{"formula": "the reaction HCOOH* → COOH* + H* on Ru(0001) precovered with 5.9 CH3 per nm²", "case": "1.02 nm² cell", "xc": "RPBE//rev-vdW-DF2", "remark": "not checked against measurements", "reaction energy with each species adsorbed separately [eV]": -0.72}